First-principles data

At the rev-vdW-DF2 level, MgAu₂CoC in P4/mmm, no. 123 shows a calculated bandgap of 0.0 eV.